Relaxed structures from a DFT study of these cases:
- a 2-atom Bi cluster on Ag(111)
- a single Bi adatom on Ag(111)
- a 3-atom Bi cluster on Ag(111)
- a 4-atom Bi cluster on Ag(111)
- a 5-atom Bi cluster on Ag(111)
- a 6-atom Bi cluster on Ag(111)

They can include metastable forms and reference structures, such as a clean host or a free molecule. Learned potentials proposed many of the starting structures, and made any amorphous part.

A slab (Ag64Bi4), relaxed in r2SCAN+rVV10 with the first 32 atoms held:
68
Lattice="11.5315 0 0 5.7657 9.9866 0 0 0 25.6" pbc="T T F"
Ag 1.441 0.832 2
Ag 4.324 0.832 2
Ag 7.207 0.832 2
Ag 10.09 0.832 2
Ag 2.883 3.329 2
Ag 5.766 3.329 2
Ag 8.649 3.329 2
Ag 11.532 3.329 2
Ag 4.324 5.826 2
Ag 7.207 5.826 2
Ag 10.09 5.826 2
Ag 12.973 5.826 2
Ag 5.766 8.322 2
Ag 8.649 8.322 2
Ag 11.532 8.322 2
Ag 14.414 8.322 2
Ag 2.883 1.664 4.354
Ag 5.766 1.664 4.354
Ag 8.649 1.664 4.354
Ag 11.532 1.664 4.354
Ag 4.324 4.161 4.354
Ag 7.207 4.161 4.354
Ag 10.09 4.161 4.354
Ag 12.973 4.161 4.354
Ag 5.766 6.658 4.354
Ag 8.649 6.658 4.354
Ag 11.532 6.658 4.354
Ag 14.414 6.658 4.354
Ag 7.207 9.154 4.354
Ag 10.09 9.154 4.354
Ag 12.973 9.154 4.354
Ag 15.856 9.154 4.354
Ag 0.001 0 6.679
Ag 2.885 0.003 6.67
Ag 8.648 0.003 6.67
Ag 1.445 2.497 6.67
Ag 4.327 2.498 6.668
Ag 7.205 2.498 6.668
Ag 10.088 2.496 6.67
Ag 5.766 4.991 6.668
Ag 8.656 4.997 6.684
Ag 11.532 5.004 6.697
Ag 14.408 4.997 6.684
Ag 4.327 7.487 6.67
Ag 7.206 7.487 6.67
Ag 10.1 7.485 6.697
Ag 12.964 7.485 6.698
Ag 11.532 9.979 6.684
Ag 1.439 0.83 9.023
Ag 10.094 0.83 9.023
Ag 4.316 0.851 9.014
Ag 7.217 0.851 9.014
Ag 2.896 3.312 9.014
Ag 5.766 3.329 9.014
Ag 8.637 3.311 9.014
Ag 11.532 3.282 8.986
Ag 4.346 5.824 9.014
Ag 7.186 5.824 9.014
Ag 10.045 5.8 9.04
Ag 13.019 5.799 9.04
Ag 5.766 8.326 9.024
Ag 8.609 8.346 8.986
Ag 14.455 8.345 8.986
Ag 11.532 8.374 9.04
Bi 11.529 4.878 11.622
Bi 9.99 7.546 11.622
Bi 13.071 7.545 11.623
Bi 11.53 6.656 14.129

A slab (Ag64Bi4), relaxed in r2SCAN+rVV10 with the first 32 atoms held:
68
Lattice="11.5315 0 0 5.7657 9.9866 0 0 0 25.6" pbc="T T F"
Ag 1.441 0.832 2
Ag 4.324 0.832 2
Ag 7.207 0.832 2
Ag 10.09 0.832 2
Ag 2.883 3.329 2
Ag 5.766 3.329 2
Ag 8.649 3.329 2
Ag 11.532 3.329 2
Ag 4.324 5.826 2
Ag 7.207 5.826 2
Ag 10.09 5.826 2
Ag 12.973 5.826 2
Ag 5.766 8.322 2
Ag 8.649 8.322 2
Ag 11.532 8.322 2
Ag 14.414 8.322 2
Ag 2.883 1.664 4.354
Ag 5.766 1.664 4.354
Ag 8.649 1.664 4.354
Ag 11.532 1.664 4.354
Ag 4.324 4.161 4.354
Ag 7.207 4.161 4.354
Ag 10.09 4.161 4.354
Ag 12.973 4.161 4.354
Ag 5.766 6.658 4.354
Ag 8.649 6.658 4.354
Ag 11.532 6.658 4.354
Ag 14.414 6.658 4.354
Ag 7.207 9.154 4.354
Ag 10.09 9.154 4.354
Ag 12.973 9.154 4.354
Ag 15.856 9.154 4.354
Ag 5.775 0.004 6.684
Ag 8.649 0 6.715
Ag 11.523 0.004 6.684
Ag 1.441 2.496 6.677
Ag 4.326 2.496 6.677
Ag 7.209 2.487 6.684
Ag 10.09 2.487 6.684
Ag 2.883 4.995 6.677
Ag 5.769 4.995 6.67
Ag 8.649 4.997 6.664
Ag 11.53 4.995 6.67
Ag 7.211 7.488 6.664
Ag 10.088 7.488 6.664
Ag 12.981 7.496 6.684
Ag 15.849 7.496 6.684
Ag 8.649 9.984 6.67
Ag 1.464 0.836 9.015
Ag 4.304 0.836 9.015
Ag 7.162 0.859 9.041
Ag 10.137 0.859 9.041
Ag 2.884 3.329 9.019
Ag 5.753 3.346 9.015
Ag 11.546 3.346 9.015
Ag 8.649 3.376 8.987
Ag 4.333 5.806 9.015
Ag 7.211 5.827 9.019
Ag 10.088 5.827 9.019
Ag 12.966 5.806 9.015
Ag 5.807 8.299 8.987
Ag 8.649 8.319 9.019
Ag 11.491 8.299 8.988
Ag 14.415 8.269 9.042
Bi 8.65 1.779 11.626
Bi 12.876 9.097 11.626
Bi 15.957 9.098 11.626
Bi 8.65 0 14.132

A slab (Ag64Bi4), relaxed in RPBE with the first 32 atoms held:
68
Lattice="11.9102 0 0 5.9551 10.3145 0 0 0 26.4407" pbc="T T F"
Ag 1.488 0.859 2.066
Ag 4.466 0.859 2.066
Ag 7.444 0.859 2.066
Ag 10.421 0.859 2.066
Ag 2.978 3.438 2.066
Ag 5.955 3.438 2.066
Ag 8.933 3.438 2.066
Ag 11.911 3.438 2.066
Ag 4.466 6.017 2.066
Ag 7.444 6.017 2.066
Ag 10.421 6.017 2.066
Ag 13.399 6.017 2.066
Ag 5.955 8.595 2.066
Ag 8.933 8.595 2.066
Ag 11.911 8.595 2.066
Ag 14.887 8.595 2.066
Ag 2.978 1.719 4.497
Ag 5.955 1.719 4.497
Ag 8.933 1.719 4.497
Ag 11.911 1.719 4.497
Ag 4.466 4.298 4.497
Ag 7.444 4.298 4.497
Ag 10.421 4.298 4.497
Ag 13.399 4.298 4.497
Ag 5.955 6.877 4.497
Ag 8.933 6.877 4.497
Ag 11.911 6.877 4.497
Ag 14.887 6.877 4.497
Ag 7.444 9.455 4.497
Ag 10.421 9.455 4.497
Ag 13.399 9.455 4.497
Ag 16.377 9.455 4.497
Ag 5.956 0 6.877
Ag 4.464 2.576 6.881
Ag 7.449 2.561 6.889
Ag 10.426 2.584 6.892
Ag 13.386 2.593 6.895
Ag 2.979 5.158 6.877
Ag 5.943 5.171 6.889
Ag 8.943 5.163 6.893
Ag 11.91 5.171 6.9
Ag 7.451 7.737 6.893
Ag 10.433 7.729 6.901
Ag 13.395 7.733 6.899
Ag 16.358 7.74 6.904
Ag 8.938 10.296 6.896
Ag 14.882 10.296 6.904
Ag 17.861 10.312 6.887
Ag 1.485 0.858 9.287
Ag 4.453 0.891 9.295
Ag 7.459 0.888 9.342
Ag 10.436 0.865 9.287
Ag 2.998 3.41 9.294
Ag 5.961 3.442 9.284
Ag 8.92 3.434 9.289
Ag 11.895 3.417 9.34
Ag 4.499 6.016 9.342
Ag 7.435 6.008 9.289
Ag 13.428 5.972 9.266
Ag 5.968 8.606 9.287
Ag 8.907 8.593 9.341
Ag 11.887 8.641 9.267
Ag 10.391 5.999 9.355
Ag 14.921 8.615 9.365
Bi 12.062 5.162 11.826
Bi 14.804 6.744 11.826
Bi 10.499 7.866 11.828
Bi 13.239 9.452 11.827

A slab (Ag64Bi4), relaxed in PBEsol with the first 32 atoms held:
68
Lattice="11.467 0 0 5.7335 9.9307 0 0 0 25.4569" pbc="T T F"
Ag 1.433 0.827 1.989
Ag 4.3 0.827 1.989
Ag 7.167 0.827 1.989
Ag 10.034 0.827 1.989
Ag 2.867 3.31 1.989
Ag 5.734 3.31 1.989
Ag 8.601 3.31 1.989
Ag 11.467 3.31 1.989
Ag 4.3 5.793 1.989
Ag 7.167 5.793 1.989
Ag 10.034 5.793 1.989
Ag 12.901 5.793 1.989
Ag 5.734 8.275 1.989
Ag 8.601 8.275 1.989
Ag 11.467 8.275 1.989
Ag 14.333 8.275 1.989
Ag 2.867 1.655 4.33
Ag 5.734 1.655 4.33
Ag 8.601 1.655 4.33
Ag 11.467 1.655 4.33
Ag 4.3 4.138 4.33
Ag 7.167 4.138 4.33
Ag 10.034 4.138 4.33
Ag 12.901 4.138 4.33
Ag 5.734 6.621 4.33
Ag 8.601 6.621 4.33
Ag 11.467 6.621 4.33
Ag 14.333 6.621 4.33
Ag 7.167 9.103 4.33
Ag 10.034 9.103 4.33
Ag 12.9 9.103 4.33
Ag 15.767 9.103 4.33
Ag 5.733 0.002 6.628
Ag 4.296 2.48 6.641
Ag 7.171 2.473 6.636
Ag 10.034 2.485 6.642
Ag 12.891 2.492 6.644
Ag 2.869 4.963 6.627
Ag 5.727 4.974 6.637
Ag 8.604 4.967 6.64
Ag 11.464 4.974 6.646
Ag 7.169 7.447 6.642
Ag 10.039 7.441 6.646
Ag 12.898 7.447 6.64
Ag 8.604 9.918 6.644
Ag 17.193 9.926 6.644
Ag 15.753 7.449 6.65
Ag 14.328 9.918 6.65
Ag 1.43 0.825 8.948
Ag 5.738 3.313 8.944
Ag 12.92 5.76 8.925
Ag 11.45 8.308 8.926
Ag 4.29 0.847 8.965
Ag 10.042 0.83 8.957
Ag 7.178 0.868 8.982
Ag 2.88 3.291 8.965
Ag 8.593 3.309 8.956
Ag 11.455 3.275 8.982
Ag 4.34 5.782 8.983
Ag 7.162 5.787 8.956
Ag 10 5.774 9.001
Ag 5.739 8.281 8.957
Ag 8.564 8.282 8.982
Ag 14.368 8.295 9.008
Bi 11.591 4.914 11.382
Bi 14.31 6.481 11.381
Bi 10.049 7.583 11.383
Bi 12.765 9.156 11.381

A slab (Ag64Bi4), relaxed in RPBE with the first 32 atoms held:
68
Lattice="11.9102 0 0 5.9551 10.3145 0 0 0 26.4407" pbc="T T F"
Ag 1.488 0.859 2.066
Ag 4.466 0.859 2.066
Ag 7.444 0.859 2.066
Ag 10.421 0.859 2.066
Ag 2.978 3.438 2.066
Ag 5.955 3.438 2.066
Ag 8.933 3.438 2.066
Ag 11.911 3.438 2.066
Ag 4.466 6.017 2.066
Ag 7.444 6.017 2.066
Ag 10.421 6.017 2.066
Ag 13.399 6.017 2.066
Ag 5.955 8.595 2.066
Ag 8.933 8.595 2.066
Ag 11.911 8.595 2.066
Ag 14.887 8.595 2.066
Ag 2.978 1.719 4.497
Ag 5.955 1.719 4.497
Ag 8.933 1.719 4.497
Ag 11.911 1.719 4.497
Ag 4.466 4.298 4.497
Ag 7.444 4.298 4.497
Ag 10.421 4.298 4.497
Ag 13.399 4.298 4.497
Ag 5.955 6.877 4.497
Ag 8.933 6.877 4.497
Ag 11.911 6.877 4.497
Ag 14.887 6.877 4.497
Ag 7.444 9.455 4.497
Ag 10.421 9.455 4.497
Ag 13.399 9.455 4.497
Ag 16.377 9.455 4.497
Ag 0 0 6.883
Ag 1.489 2.58 6.88
Ag 4.468 2.579 6.875
Ag 7.443 2.579 6.875
Ag 10.422 2.58 6.88
Ag 5.955 5.156 6.875
Ag 8.945 5.164 6.897
Ag 11.91 5.171 6.917
Ag 14.876 5.164 6.897
Ag 4.465 7.735 6.88
Ag 7.446 7.735 6.88
Ag 10.433 7.729 6.917
Ag 13.387 7.729 6.917
Ag 8.934 10.313 6.88
Ag 11.91 10.3 6.897
Ag 14.886 10.313 6.88
Ag 1.485 0.858 9.298
Ag 4.458 0.877 9.291
Ag 7.453 0.877 9.291
Ag 10.425 0.857 9.298
Ag 2.989 3.422 9.291
Ag 5.955 3.438 9.292
Ag 8.922 3.422 9.292
Ag 11.91 3.404 9.283
Ag 4.486 6.016 9.292
Ag 7.424 6.016 9.291
Ag 5.955 8.599 9.298
Ag 8.903 8.612 9.283
Ag 14.917 8.612 9.283
Ag 10.38 5.993 9.351
Ag 13.44 5.992 9.351
Ag 11.911 8.643 9.352
Bi 11.905 5.096 12.12
Bi 10.369 7.771 12.12
Bi 13.454 7.763 12.121
Bi 11.91 6.876 14.677

A slab (Ag64Bi4), relaxed in PBEsol with the first 32 atoms held:
68
Lattice="11.467 0 0 5.7335 9.9307 0 0 0 25.4569" pbc="T T F"
Ag 1.433 0.827 1.989
Ag 4.3 0.827 1.989
Ag 7.167 0.827 1.989
Ag 10.034 0.827 1.989
Ag 2.867 3.31 1.989
Ag 5.734 3.31 1.989
Ag 8.601 3.31 1.989
Ag 11.467 3.31 1.989
Ag 4.3 5.793 1.989
Ag 7.167 5.793 1.989
Ag 10.034 5.793 1.989
Ag 12.901 5.793 1.989
Ag 5.734 8.275 1.989
Ag 8.601 8.275 1.989
Ag 11.467 8.275 1.989
Ag 14.333 8.275 1.989
Ag 2.867 1.655 4.33
Ag 5.734 1.655 4.33
Ag 8.601 1.655 4.33
Ag 11.467 1.655 4.33
Ag 4.3 4.138 4.33
Ag 7.167 4.138 4.33
Ag 10.034 4.138 4.33
Ag 12.901 4.138 4.33
Ag 5.734 6.621 4.33
Ag 8.601 6.621 4.33
Ag 11.467 6.621 4.33
Ag 14.333 6.621 4.33
Ag 7.167 9.103 4.33
Ag 10.034 9.103 4.33
Ag 12.9 9.103 4.33
Ag 15.767 9.103 4.33
Ag 0 0 6.636
Ag 2.869 0.002 6.628
Ag 8.599 0.002 6.628
Ag 1.436 2.483 6.628
Ag 4.302 2.483 6.627
Ag 7.165 2.483 6.627
Ag 10.031 2.483 6.628
Ag 5.734 4.963 6.627
Ag 8.61 4.971 6.646
Ag 14.324 4.971 6.646
Ag 4.301 7.445 6.628
Ag 7.166 7.445 6.628
Ag 11.467 9.919 6.646
Ag 11.467 4.978 6.66
Ag 10.044 7.442 6.661
Ag 12.89 7.442 6.661
Ag 5.734 3.31 8.946
Ag 11.467 3.258 8.927
Ag 8.555 8.301 8.927
Ag 14.379 8.301 8.927
Ag 1.43 0.825 8.958
Ag 4.29 0.846 8.951
Ag 7.177 0.846 8.951
Ag 10.038 0.825 8.958
Ag 2.878 3.291 8.951
Ag 8.589 3.291 8.951
Ag 4.322 5.792 8.951
Ag 7.145 5.792 8.951
Ag 9.985 5.765 8.998
Ag 12.949 5.765 8.997
Ag 5.734 8.28 8.958
Ag 11.467 8.331 8.998
Bi 11.468 4.827 11.479
Bi 9.914 7.517 11.48
Bi 13.02 7.517 11.48
Bi 11.467 6.619 13.977

A slab (Ag64Bi5), relaxed in r2SCAN+rVV10 with the first 32 atoms held:
69
Lattice="11.5315 0 0 5.7657 9.9866 0 0 0 25.6" pbc="T T F"
Ag 1.441 0.832 2
Ag 4.324 0.832 2
Ag 7.207 0.832 2
Ag 10.09 0.832 2
Ag 2.883 3.329 2
Ag 5.766 3.329 2
Ag 8.649 3.329 2
Ag 11.532 3.329 2
Ag 4.324 5.826 2
Ag 7.207 5.826 2
Ag 10.09 5.826 2
Ag 12.973 5.826 2
Ag 5.766 8.322 2
Ag 8.649 8.322 2
Ag 11.532 8.322 2
Ag 14.414 8.322 2
Ag 2.883 1.664 4.354
Ag 5.766 1.664 4.354
Ag 8.649 1.664 4.354
Ag 11.532 1.664 4.354
Ag 4.324 4.161 4.354
Ag 7.207 4.161 4.354
Ag 10.09 4.161 4.354
Ag 12.973 4.161 4.354
Ag 5.766 6.658 4.354
Ag 8.649 6.658 4.354
Ag 11.532 6.658 4.354
Ag 14.414 6.658 4.354
Ag 7.207 9.154 4.354
Ag 10.09 9.154 4.354
Ag 12.973 9.154 4.354
Ag 15.856 9.154 4.354
Ag 0.007 0.013 6.688
Ag 4.306 2.495 6.676
Ag 7.198 2.491 6.67
Ag 10.084 2.5 6.656
Ag 12.97 2.5 6.68
Ag 5.762 4.99 6.672
Ag 8.649 4.986 6.657
Ag 11.552 5.005 6.688
Ag 14.407 4.993 6.684
Ag 7.222 7.489 6.688
Ag 10.091 7.485 6.68
Ag 12.969 7.484 6.684
Ag 15.849 7.486 6.674
Ag 8.637 9.979 6.707
Ag 11.521 9.971 6.676
Ag 14.41 9.985 6.672
Ag 4.32 0.83 9.022
Ag 7.183 0.822 9.012
Ag 10.084 0.821 9.002
Ag 2.884 3.315 9.032
Ag 5.745 3.313 9.012
Ag 8.575 3.287 9.001
Ag 11.49 3.316 8.963
Ag 4.374 5.835 9.011
Ag 7.195 5.825 9.002
Ag 10.059 5.796 8.963
Ag 5.785 8.333 9.001
Ag 11.52 8.33 9.032
Ag 14.448 8.361 9.01
Ag 1.441 0.831 9.072
Ag 13.001 5.842 9.059
Ag 8.647 8.322 9.072
Bi 9.945 4.078 11.426
Bi 12.722 2.676 11.504
Bi 3.134 5.034 11.508
Bi 10.121 7.185 11.504
Bi 13.134 7.692 11.508

A slab (Ag64Bi5), relaxed in r2SCAN+rVV10 with the first 32 atoms held:
69
Lattice="11.5315 0 0 5.7657 9.9866 0 0 0 25.6" pbc="T T F"
Ag 1.441 0.832 2
Ag 4.324 0.832 2
Ag 7.207 0.832 2
Ag 10.09 0.832 2
Ag 2.883 3.329 2
Ag 5.766 3.329 2
Ag 8.649 3.329 2
Ag 11.532 3.329 2
Ag 4.324 5.826 2
Ag 7.207 5.826 2
Ag 10.09 5.826 2
Ag 12.973 5.826 2
Ag 5.766 8.322 2
Ag 8.649 8.322 2
Ag 11.532 8.322 2
Ag 14.414 8.322 2
Ag 2.883 1.664 4.354
Ag 5.766 1.664 4.354
Ag 8.649 1.664 4.354
Ag 11.532 1.664 4.354
Ag 4.324 4.161 4.354
Ag 7.207 4.161 4.354
Ag 10.09 4.161 4.354
Ag 12.973 4.161 4.354
Ag 5.766 6.658 4.354
Ag 8.649 6.658 4.354
Ag 11.532 6.658 4.354
Ag 14.414 6.658 4.354
Ag 7.207 9.154 4.354
Ag 10.09 9.154 4.354
Ag 12.973 9.154 4.354
Ag 15.856 9.154 4.354
Ag 0 0.002 6.681
Ag 2.888 0.004 6.665
Ag 8.644 0.001 6.694
Ag 4.347 2.482 6.701
Ag 7.213 2.51 6.695
Ag 10.076 2.51 6.682
Ag 12.97 2.5 6.679
Ag 5.764 4.984 6.664
Ag 8.66 5.007 6.697
Ag 11.529 4.994 6.681
Ag 14.409 4.992 6.68
Ag 7.2 7.492 6.663
Ag 10.083 7.471 6.697
Ag 12.953 7.493 6.683
Ag 15.852 7.485 6.681
Ag 11.522 9.972 6.696
Ag 1.443 0.841 9.009
Ag 7.203 0.831 9.022
Ag 10.07 0.839 9.023
Ag 2.903 3.314 9.007
Ag 8.639 3.312 9.046
Ag 11.569 3.285 9.018
Ag 4.316 5.816 9.009
Ag 7.176 5.85 8.965
Ag 13.029 5.812 9.02
Ag 8.607 8.332 8.965
Ag 11.539 8.334 9.049
Ag 14.398 8.333 9.023
Ag 5.697 8.359 9.013
Ag 4.326 0.832 9.076
Ag 5.763 3.322 9.075
Ag 10.116 5.809 9.072
Bi 7.06 7.568 11.437
Bi 10.252 3.951 11.518
Bi 7.237 4.465 11.508
Bi 11.785 6.604 11.52
Bi 9.839 8.963 11.509

A slab (Ag64Bi5), relaxed in r2SCAN+rVV10 with the first 32 atoms held:
69
Lattice="11.5315 0 0 5.7657 9.9866 0 0 0 25.6" pbc="T T F"
Ag 1.441 0.832 2
Ag 4.324 0.832 2
Ag 7.207 0.832 2
Ag 10.09 0.832 2
Ag 2.883 3.329 2
Ag 5.766 3.329 2
Ag 8.649 3.329 2
Ag 11.532 3.329 2
Ag 4.324 5.826 2
Ag 7.207 5.826 2
Ag 10.09 5.826 2
Ag 12.973 5.826 2
Ag 5.766 8.322 2
Ag 8.649 8.322 2
Ag 11.532 8.322 2
Ag 14.414 8.322 2
Ag 2.883 1.664 4.354
Ag 5.766 1.664 4.354
Ag 8.649 1.664 4.354
Ag 11.532 1.664 4.354
Ag 4.324 4.161 4.354
Ag 7.207 4.161 4.354
Ag 10.09 4.161 4.354
Ag 12.973 4.161 4.354
Ag 5.766 6.658 4.354
Ag 8.649 6.658 4.354
Ag 11.532 6.658 4.354
Ag 14.414 6.658 4.354
Ag 7.207 9.154 4.354
Ag 10.09 9.154 4.354
Ag 12.973 9.154 4.354
Ag 15.856 9.154 4.354
Ag 4.328 2.492 6.668
Ag 7.209 2.508 6.68
Ag 10.089 2.501 6.667
Ag 12.977 2.508 6.674
Ag 2.909 5.003 6.699
Ag 5.762 5.01 6.696
Ag 8.642 5.004 6.686
Ag 11.547 5.003 6.675
Ag 4.344 7.473 6.713
Ag 7.205 7.497 6.688
Ag 10.098 7.491 6.683
Ag 12.988 7.496 6.679
Ag 5.768 9.985 6.681
Ag 8.647 9.98 6.679
Ag 11.543 9.981 6.691
Ag 14.423 9.979 6.677
Ag 4.337 0.815 9.019
Ag 7.209 0.843 9.014
Ag 1.468 0.864 9.012
Ag 10.094 0.9 9.006
Ag 2.878 3.3 9.023
Ag 5.734 3.288 8.991
Ag 8.652 3.337 9.027
Ag 11.531 3.337 9.012
Ag 7.226 5.838 9.021
Ag 10.113 5.822 9.019
Ag 12.984 5.781 9.018
Ag 8.7 8.337 9.031
Ag 11.544 8.317 9.037
Ag 14.44 8.334 9.001
Ag 5.793 8.369 9.04
Ag 4.325 5.778 9.175
Bi 6.298 4.536 11.501
Bi 13.508 7.147 11.487
Bi 7.135 7.512 11.498
Bi 15.829 9.209 11.477
Bi 4.45 6.344 13.045

A slab (Ag64Bi5), relaxed in RPBE with the first 32 atoms held:
69
Lattice="11.9102 0 0 5.9551 10.3145 0 0 0 26.4407" pbc="T T F"
Ag 1.488 0.859 2.066
Ag 4.466 0.859 2.066
Ag 7.444 0.859 2.066
Ag 10.421 0.859 2.066
Ag 2.978 3.438 2.066
Ag 5.955 3.438 2.066
Ag 8.933 3.438 2.066
Ag 11.911 3.438 2.066
Ag 4.466 6.017 2.066
Ag 7.444 6.017 2.066
Ag 10.421 6.017 2.066
Ag 13.399 6.017 2.066
Ag 5.955 8.595 2.066
Ag 8.933 8.595 2.066
Ag 11.911 8.595 2.066
Ag 14.887 8.595 2.066
Ag 2.978 1.719 4.497
Ag 5.955 1.719 4.497
Ag 8.933 1.719 4.497
Ag 11.911 1.719 4.497
Ag 4.466 4.298 4.497
Ag 7.444 4.298 4.497
Ag 10.421 4.298 4.497
Ag 13.399 4.298 4.497
Ag 5.955 6.877 4.497
Ag 8.933 6.877 4.497
Ag 11.911 6.877 4.497
Ag 14.887 6.877 4.497
Ag 7.444 9.455 4.497
Ag 10.421 9.455 4.497
Ag 13.399 9.455 4.497
Ag 16.377 9.455 4.497
Ag 0.013 0.018 6.9
Ag 4.445 2.581 6.892
Ag 7.441 2.576 6.884
Ag 10.418 2.585 6.871
Ag 13.398 2.586 6.9
Ag 5.949 5.159 6.884
Ag 8.937 5.151 6.871
Ag 11.933 5.171 6.91
Ag 14.881 5.157 6.902
Ag 7.467 7.738 6.9
Ag 10.427 7.731 6.9
Ag 13.396 7.73 6.902
Ag 16.368 7.731 6.896
Ag 8.919 10.307 6.928
Ag 11.901 10.294 6.892
Ag 14.886 10.308 6.884
Ag 10.417 0.843 9.277
Ag 4.469 0.861 9.3
Ag 7.423 0.856 9.289
Ag 2.982 3.43 9.34
Ag 5.942 3.422 9.289
Ag 8.868 3.401 9.306
Ag 11.867 3.424 9.256
Ag 4.518 6.02 9.317
Ag 7.428 6.02 9.277
Ag 10.387 5.987 9.256
Ag 5.983 8.611 9.278
Ag 11.905 8.603 9.34
Ag 14.917 8.638 9.317
Ag 1.493 0.874 9.382
Ag 13.438 6.039 9.353
Ag 8.948 8.592 9.382
Bi 10.311 4.235 11.781
Bi 13.126 2.855 11.873
Bi 3.199 5.216 11.873
Bi 10.522 7.362 11.872
Bi 13.56 7.896 11.873

A slab (Ag64Bi5), relaxed in PBEsol with the first 32 atoms held:
69
Lattice="11.467 0 0 5.7335 9.9307 0 0 0 25.4569" pbc="T T F"
Ag 1.433 0.827 1.989
Ag 4.3 0.827 1.989
Ag 7.167 0.827 1.989
Ag 10.034 0.827 1.989
Ag 2.867 3.31 1.989
Ag 5.734 3.31 1.989
Ag 8.601 3.31 1.989
Ag 11.467 3.31 1.989
Ag 4.3 5.793 1.989
Ag 7.167 5.793 1.989
Ag 10.034 5.793 1.989
Ag 12.901 5.793 1.989
Ag 5.734 8.275 1.989
Ag 8.601 8.275 1.989
Ag 11.467 8.275 1.989
Ag 14.333 8.275 1.989
Ag 2.867 1.655 4.33
Ag 5.734 1.655 4.33
Ag 8.601 1.655 4.33
Ag 11.467 1.655 4.33
Ag 4.3 4.138 4.33
Ag 7.167 4.138 4.33
Ag 10.034 4.138 4.33
Ag 12.901 4.138 4.33
Ag 5.734 6.621 4.33
Ag 8.601 6.621 4.33
Ag 11.467 6.621 4.33
Ag 14.333 6.621 4.33
Ag 7.167 9.103 4.33
Ag 10.034 9.103 4.33
Ag 12.9 9.103 4.33
Ag 15.767 9.103 4.33
Ag 8.6 -0.001 6.64
Ag 1.435 2.486 6.646
Ag 4.286 2.482 6.642
Ag 7.16 2.478 6.638
Ag 10.029 2.488 6.623
Ag 5.733 4.965 6.64
Ag 8.603 4.958 6.623
Ag 4.298 7.447 6.639
Ag 10.038 7.448 6.646
Ag 11.46 9.919 6.642
Ag 0.01 0.015 6.653
Ag 11.49 4.979 6.652
Ag 14.329 4.967 6.655
Ag 7.185 7.449 6.653
Ag 12.899 7.443 6.655
Ag 8.592 9.926 6.67
Ag 11.435 3.301 8.917
Ag 10.009 5.769 8.917
Ag 5.759 8.29 8.949
Ag 1.438 0.828 9.023
Ag 4.301 0.828 8.969
Ag 7.152 0.817 8.961
Ag 10.036 0.825 8.957
Ag 2.879 3.299 8.991
Ag 5.717 3.302 8.961
Ag 8.531 3.27 8.958
Ag 4.355 5.811 8.966
Ag 7.165 5.796 8.957
Ag 12.928 5.808 9.031
Ag 8.603 8.279 9.023
Ag 11.463 8.291 8.991
Ag 14.377 8.314 8.966
Bi 9.904 4.063 11.344
Bi 12.67 2.639 11.418
Bi 3.129 5.004 11.43
Bi 10.053 7.17 11.418
Bi 13.065 7.656 11.43

A slab (Ag64Bi5), relaxed in RPBE with the first 32 atoms held:
69
Lattice="11.9102 0 0 5.9551 10.3145 0 0 0 26.4407" pbc="T T F"
Ag 1.488 0.859 2.066
Ag 4.466 0.859 2.066
Ag 7.444 0.859 2.066
Ag 10.421 0.859 2.066
Ag 2.978 3.438 2.066
Ag 5.955 3.438 2.066
Ag 8.933 3.438 2.066
Ag 11.911 3.438 2.066
Ag 4.466 6.017 2.066
Ag 7.444 6.017 2.066
Ag 10.421 6.017 2.066
Ag 13.399 6.017 2.066
Ag 5.955 8.595 2.066
Ag 8.933 8.595 2.066
Ag 11.911 8.595 2.066
Ag 14.887 8.595 2.066
Ag 2.978 1.719 4.497
Ag 5.955 1.719 4.497
Ag 8.933 1.719 4.497
Ag 11.911 1.719 4.497
Ag 4.466 4.298 4.497
Ag 7.444 4.298 4.497
Ag 10.421 4.298 4.497
Ag 13.399 4.298 4.497
Ag 5.955 6.877 4.497
Ag 8.933 6.877 4.497
Ag 11.911 6.877 4.497
Ag 14.887 6.877 4.497
Ag 7.444 9.455 4.497
Ag 10.421 9.455 4.497
Ag 13.399 9.455 4.497
Ag 16.377 9.455 4.497
Ag 4.471 2.575 6.88
Ag 7.435 2.592 6.888
Ag 10.413 2.571 6.875
Ag 13.397 2.586 6.873
Ag 3.002 5.169 6.911
Ag 5.941 5.177 6.913
Ag 8.915 5.168 6.894
Ag 11.928 5.165 6.885
Ag 4.48 7.715 6.937
Ag 7.43 7.738 6.902
Ag 10.421 7.733 6.887
Ag 13.415 7.739 6.89
Ag 5.951 10.302 6.895
Ag 8.926 10.302 6.884
Ag 11.916 10.307 6.889
Ag 14.892 10.298 6.891
Ag 4.471 0.839 9.286
Ag 1.507 0.889 9.281
Ag 7.432 0.872 9.281
Ag 10.415 0.906 9.306
Ag 2.959 3.401 9.29
Ag 5.914 3.408 9.294
Ag 8.931 3.438 9.293
Ag 11.897 3.436 9.279
Ag 7.455 6.027 9.313
Ag 10.442 6.007 9.287
Ag 13.405 5.972 9.314
Ag 5.982 8.636 9.35
Ag 8.972 8.602 9.315
Ag 11.914 8.588 9.299
Ag 14.897 8.604 9.306
Ag 4.448 5.955 9.511
Bi 16.362 9.409 11.848
Bi 6.546 4.696 11.878
Bi 14.085 7.281 11.881
Bi 7.339 7.706 11.876
Bi 4.676 6.507 13.484
